Computed values

compound; case; functional; ΔHf [eV atom⁻¹]
vanadium chromium bromide VCrBr6; atomically thin sheet; MACE-MPA-0 (machine-learned potential); -1.03
Pb4SSe2Te; atomically thin sheet; PBE; -0.43